Calculated properties

| Compound | Space group | Functional | log₁₀ T_Kondo (in K) | Fraction of time with no 4f electrons on Ce within the Kondo model [%] | 4f hybridization strength averaged over the 3 eV below the Fermi level [meV] |
|---|---|---|---|---|---|
| CeB4 | P4/mbm, #127 | GGA-PBEsol | 3.5 | 30 | 176 |